First-principles data

We ran HSEsol on HgCd3S2Te2 in No. 156 and found that its calculated minimum direct energy gap is 0.450 eV and its hole effective mass (harmonic mean over directions) is 0.190 m_e. When Rb2InLaS4 in No. 10 is calculated with DFT-HSE06, the calculated minimum direct energy gap is 2.176 eV. We ran DFT-HSE06 on wurtzite magnesium telluride ((0001) in-plane biaxial strain of +3%) and found that its calculated minimum direct energy gap is 2.938 eV, its strain energy E_s is 11.69 meV/atom and its mean in-plane normal stress in the tension-positive convention is 1.838 GPa. In experiments on unstrained MgTe (β, wurtzite, P63mc), the band gap is 3.49 eV (direct). We ran mBJ on CsK4H5 in C2/m (-1.5% biaxial strain in the (001) plane, other dimensions held) and found that its calculated minimum direct energy gap is 5.342 eV.